Computed values

At the PBEsol on HSE06 geometries level, S on N's site next to a vacancy of Ga in wurtzite GaN (P63mc) (charge 0, spin 1, about C1 symmetry, nucleus: Ga with 4 N at 1.93 to 1.96 Å, 1.93 Å from the atom with the most spin, the lower in isotropic coupling's size of 2 such) shows a CQ(⁶⁹Ga) of 10.8 MHz and a N↑ − N↓ in the atom's Voronoi cell of -0.001 electrons. According to PBEsol on HSE06 geometries, an O interstitial adjacent to an In-for-Ga substitution in β-gallium sesquioxide (C2/m, no. 12) (charge -1, spin 1/2, on the Ga site with 6 O at a mean 2.00 Å, about C1 symmetry, nucleus: Ga with 6 O at 1.92 to 2.13 Å, 2.68 Å from the atom with the most spin) (remark: this charge is never the stable one) has a CQ(⁶⁹Ga) of 18.0 MHz and a N↑ − N↓ in the atom's Voronoi cell of -0.003 electrons.